Simulation summary

According to r2SCAN, Sr2NbVO6 (strontium niobium vanadium oxide) (#141) has a density of 5.54 g/cm³, an energy above competing phases of 15 meV/atom and a cohesive energy of 6.30 eV/atom.